DFT (r2SCAN) predicts that Ti (Fm-3m) (no spin) has an enthalpy of formation of 0.09 eV per atom.

DFT (r2SCAN) predicts that Ta$_2$B (P$\bar{3}$m1, trigonal) (ISPIN = 1) has an enthalpy of formation of -0.43 eV per atom.

DFT (r2SCAN) gives Sc$_3$Se$_3$S (I4$_1$32, cubic) an enthalpy of formation of -2.00 eV per atom.

DFT (r2SCAN) gives Ca$_2$Mg$_3$Ag$_9$ (C222, orthorhombic) an enthalpy of formation of -0.21 eV per atom.